First-principles data

r2SCAN molecular dynamics run on bare anatase TiO2(101), recoil ejection of O from the surface, θ = 25° from the outward normal, φ random over open azimuths, highest atom O with 2 O-Ti surface bonds, ER = 9.531 eV, 1.16 nm² cell, T = 0 K, one trajectory finished: m(O) within the atomic spheres at t = 6.16 fs = 0.00 Bohr magnetons, m(O) within the atomic spheres at t = 12.83 fs = 0.81 Bohr magnetons, m(O) within the atomic spheres at t = 23.12 fs = 1.01 Bohr magnetons, m(O) within the atomic spheres at t = 34.39 fs = 1.17 Bohr magnetons, m(O) within the atomic spheres at t = 51.13 fs = 1.29 Bohr magnetons
r2SCAN molecular dynamics run on a-Si₂N₂O with surface densities of 1.7 NH₂, 3.4 OH and 3.4 NH per nm², recoil ejection of O from the surface, O atom 2.79 Å below the topmost atom, with 2 O-Si bonds to the surface, 17.06 eV recoil along the outward surface normal, 1.18 nm² cell, 0 K, single trajectory (remark: a learned potential made the glass) finished: m(O) within the atomic spheres at t = 43.6 fs = 1.37 Bohr magnetons, m(O) within the atomic spheres at t = 52.6 fs = 1.43 Bohr magnetons